First-principles data

* popovite (Cu5O2(AsO4)2): Boltzmann equation in r2SCAN+U (remark: without scattering by spins) ratio of κ_ph along the most conductive direction to that along the least conductive (300 K, Boltzmann equation, r²SCAN+U) 2.81, lowest directional κ_L at 300 K (r2SCAN+U, phonon BTE) 1.51 W/(m K), κ_l,avg (300 K, phonon BTE, r2SCAN+U) 2.81 W/(m K), orientationally averaged lattice contribution to the thermal conductivity for a crystallite size of 50 nm at 300 K (DFT+U, r2SCAN functional) 1.9 W/(m K)
* NiSO4 (Cmcm, #63): Boltzmann equation in r2SCAN+U (remark: without scattering by spins) ratio of κ_ph along the most conductive direction to that along the least conductive (300 K, Boltzmann equation, r²SCAN+U) 1.40, smallest principal value of the r2SCAN+U lattice thermal conductivity tensor at 300 K 9.43 W/(m K), κ_l,avg (300 K, phonon BTE, r2SCAN+U) 10.71 W/(m K)
* MgFe(CO3)2 (R-3): Boltzmann equation in r2SCAN+U (remark: without scattering by spins) ratio of κ_ph along the most conductive direction to that along the least conductive (300 K, Boltzmann equation, r²SCAN+U) 1.23, lowest directional κ_L at 300 K (r2SCAN+U, phonon BTE) 8.58 W/(m K), κ_l,avg at T = 300 K from r²SCAN+U 9.65 W/(m K)
* LiVF3 (R3c, #161): Boltzmann equation in r2SCAN+U (remark: without scattering by spins) ratio of κ_ph along the most conductive direction to that along the least conductive (300 K, Boltzmann equation, r²SCAN+U) 1.10, lowest directional κ_L at 300 K (r2SCAN+U, phonon BTE) 3.40 W/(m K), κ_l,avg at T = 300 K from r²SCAN+U 3.51 W/(m K)
* Ca2CuO3 (Immm, #71): Boltzmann equation in r2SCAN+U (remark: without scattering by spins) ratio of κ_ph along the most conductive direction to that along the least conductive (300 K, Boltzmann equation, r²SCAN+U) 1.30, lowest directional κ_L at 300 K (r2SCAN+U, phonon BTE) 8.75 W/(m K), κ_l,avg (300 K, phonon BTE, r2SCAN+U) 9.72 W/(m K), orientationally averaged lattice contribution to the thermal conductivity for a crystallite size of 20 nm at 300 K (DFT+U, r2SCAN functional) 5.17 W/(m K)
* NiGaCrO4 (P4_122, #91): Boltzmann equation in r2SCAN+U (remark: without scattering by spins) ratio of κ_ph along the most conductive direction to that along the least conductive (300 K, Boltzmann equation, r²SCAN+U) 1.01, lowest directional κ_L at 300 K (r2SCAN+U, phonon BTE) 46.37 W/(m K), κ_l,avg at T = 300 K from r²SCAN+U 46.82 W/(m K)
* LuWO4 (P2/c): Boltzmann equation in r2SCAN+U (remark: without scattering by spins) ratio of κ_ph along the most conductive direction to that along the least conductive (300 K, Boltzmann equation, r²SCAN+U) 1.80, lowest directional κ_L at 300 K (r2SCAN+U, phonon BTE) 4.53 W/(m K), κ_l,avg (300 K, phonon BTE, r2SCAN+U) 6.61 W/(m K)
* Cu2Fe2Ge4O13 (P2_1/m, #11): Boltzmann equation in r2SCAN+U (remark: without scattering by spins) ratio of κ_ph along the most conductive direction to that along the least conductive (300 K, Boltzmann equation, r²SCAN+U) 1.39, lowest directional κ_L at 300 K (r2SCAN+U, phonon BTE) 2.85 W/(m K), κ_l,avg at T = 300 K from r²SCAN+U 3.24 W/(m K)
* Cu2NiO3 (Pmmn, #59): Boltzmann equation in r2SCAN+U (remark: without scattering by spins) ratio of κ_ph along the most conductive direction to that along the least conductive (300 K, Boltzmann equation, r²SCAN+U) 1.63, lowest directional κ_L at 300 K (r2SCAN+U, phonon BTE) 15.59 W/(m K), κ_l,avg at T = 300 K from r²SCAN+U 20.36 W/(m K)
* NiVO3 (P-1, #2): Boltzmann equation in r2SCAN+U (remark: without scattering by spins) ratio of κ_ph along the most conductive direction to that along the least conductive (300 K, Boltzmann equation, r²SCAN+U) 1.20, lowest directional κ_L at 300 K (r2SCAN+U, phonon BTE) 11.18 W/(m K), κ_l,avg at T = 300 K from r²SCAN+U 12.38 W/(m K)
* Ni15Ti4O24 (P-3m1): Boltzmann equation in r2SCAN+U (remark: without scattering by spins) ratio of κ_ph along the most conductive direction to that along the least conductive (300 K, Boltzmann equation, r²SCAN+U) 1.08, lowest directional κ_L at 300 K (r2SCAN+U, phonon BTE) 14.69 W/(m K), κ_l,avg (300 K, phonon BTE, r2SCAN+U) 15.43 W/(m K)
* alpha-Mn3O4: Boltzmann equation in r2SCAN+U (remark: without scattering by spins) ratio of κ_ph along the most conductive direction to that along the least conductive (300 K, Boltzmann equation, r²SCAN+U) 1.86, lowest directional κ_L at 300 K (r2SCAN+U, phonon BTE) 8.43 W/(m K), κ_l,avg (300 K, phonon BTE, r2SCAN+U) 13.25 W/(m K), orientationally averaged lattice contribution to the thermal conductivity for a crystallite size of 20 nm at 300 K (DFT+U, r2SCAN functional) 4.99 W/(m K) [experimental value: thermal conductivity 7.23 W/(m K) (ceramic, 310.9 K, bulk density 4.21 g/cm3, not fully dense)]
* NiAu2GeO4 (P2/m, #10): Boltzmann equation in r2SCAN+U (remark: without scattering by spins) ratio of κ_ph along the most conductive direction to that along the least conductive (300 K, Boltzmann equation, r²SCAN+U) 1.62, lowest directional κ_L at 300 K (r2SCAN+U, phonon BTE) 14.72 W/(m K), κ_l,avg at T = 300 K from r²SCAN+U 19.2 W/(m K)
* FeO (C2/c): Boltzmann equation in r2SCAN+U (remark: without scattering by spins) ratio of κ_ph along the most conductive direction to that along the least conductive (300 K, Boltzmann equation, r²SCAN+U) 1.36, smallest principal value of the r2SCAN+U lattice thermal conductivity tensor at 300 K 8.10 W/(m K), κ_l,avg (300 K, phonon BTE, r2SCAN+U) 9.84 W/(m K) [experimental value: FeO (wustite, Fm-3m): thermal conductivity 10 W/(m K) (296 K)]
* LaBi3Ni4O12 (P1, #1): Boltzmann equation in r2SCAN+U (remark: without scattering by spins) ratio of κ_ph along the most conductive direction to that along the least conductive (300 K, Boltzmann equation, r²SCAN+U) 1.31, lowest directional κ_L at 300 K (r2SCAN+U, phonon BTE) 1.77 W/(m K), κ_l,avg (300 K, phonon BTE, r2SCAN+U) 1.99 W/(m K), orientationally averaged lattice contribution to the thermal conductivity for a crystallite size of 20 nm at 300 K (DFT+U, r2SCAN functional) 1.22 W/(m K)
* MnO2 (I4/m, #87): Boltzmann equation in r2SCAN+U (remark: without scattering by spins) ratio of κ_ph along the most conductive direction to that along the least conductive (300 K, Boltzmann equation, r²SCAN+U) 3.09, lowest directional κ_L at 300 K (r2SCAN+U, phonon BTE) 35.97 W/(m K), κ_l,avg at T = 300 K from r²SCAN+U 61.02 W/(m K) [experimental value: thermal conductivity 0.65 W/(m K) (α, 300 K, n-type, hydrothermally synthesized sample)]
* Na4CuO3 (Cc): Boltzmann equation in r2SCAN+U (remark: without scattering by spins) ratio of κ_ph along the most conductive direction to that along the least conductive (300 K, Boltzmann equation, r²SCAN+U) 1.19, lowest directional κ_L at 300 K (r2SCAN+U, phonon BTE) 1.01 W/(m K), κ_l,avg (300 K, phonon BTE, r2SCAN+U) 1.11 W/(m K), orientationally averaged lattice contribution to the thermal conductivity for a crystallite size of 20 nm at 300 K (DFT+U, r2SCAN functional) 1.02 W/(m K)
* BaV3O8 (P2_1/m, #11): Boltzmann equation in r2SCAN+U (remark: without scattering by spins) ratio of κ_ph along the most conductive direction to that along the least conductive (300 K, Boltzmann equation, r²SCAN+U) 2.27, lowest directional κ_L at 300 K (r2SCAN+U, phonon BTE) 0.87 W/(m K), κ_l,avg at T = 300 K from r²SCAN+U 1.38 W/(m K)
* Mg30FeVO32 (P4/mmm): Boltzmann equation in r2SCAN+U (remark: without scattering by spins) ratio of κ_ph along the most conductive direction to that along the least conductive (300 K, Boltzmann equation, r²SCAN+U) 1.00, smallest principal value of the r2SCAN+U lattice thermal conductivity tensor at 300 K 28 W/(m K), κ_l,avg (300 K, phonon BTE, r2SCAN+U) 28.09 W/(m K)
* double perovskite Ba2NiMoO6: Boltzmann equation in r2SCAN+U (remark: without scattering by spins) ratio of κ_ph along the most conductive direction to that along the least conductive (300 K, Boltzmann equation, r²SCAN+U) 1.00, lowest directional κ_L at 300 K (r2SCAN+U, phonon BTE) 6.60 W/(m K), κ_l,avg at T = 300 K from r²SCAN+U 6.60 W/(m K)
* β-CrPO4: Boltzmann equation in r2SCAN+U (remark: without scattering by spins) ratio of κ_ph along the most conductive direction to that along the least conductive (300 K, Boltzmann equation, r²SCAN+U) 1.38, lowest directional κ_L at 300 K (r2SCAN+U, phonon BTE) 29.51 W/(m K), κ_l,avg (300 K, phonon BTE, r2SCAN+U) 33.37 W/(m K), orientationally averaged lattice contribution to the thermal conductivity for a crystallite size of 50 nm at 300 K (DFT+U, r2SCAN functional) 13.8 W/(m K)
* Nb4VO12 (P1, #1): Boltzmann equation in r2SCAN+U (remark: without scattering by spins) ratio of κ_ph along the most conductive direction to that along the least conductive (300 K, Boltzmann equation, r²SCAN+U) 1.39, lowest directional κ_L at 300 K (r2SCAN+U, phonon BTE) 2.91 W/(m K), κ_l,avg at T = 300 K from r²SCAN+U 3.62 W/(m K)